DFT results

1. surface reaction H2O* + O* → 2 OH* on an Ir(111) slab precovered with 9.7 O adatoms per nm², in-plane cell area 1.03 nm²: RPBE//rev-vdW-DF2 (remark: the layer rearranges into a higher form than its reference, and a lower one may exist; the search may have missed a lower arrangement of the layer) transition-state energy relative to the separately adsorbed reactants 0.19 eV, transition-state energy relative to the separately adsorbed products 0.24 eV, transition-state destabilization relative to the clean surface, both energies referenced to the gas (positive = less stable) 1.40 eV
2. reaction Rh(acac)(CO)2* + O* → Rh(acac)(CO)* + CO2* on Rh(211) precovered with 7.9 O per nm², 1.78 nm² cell, acac: acetylacetonate: rev-vdW-DF2 (remark: this method missed its lab check on clean surfaces' barriers; the surface itself rearranges; the layer rearranges into a higher form than its reference, and a lower one may exist; the barrier may be too high, as the path starts above the reactants' lowest state; the barrier may be too low, as DFT didn't follow the whole path; DFT didn't follow the whole path) transition-state energy relative to the separately adsorbed reactants 2.24 eV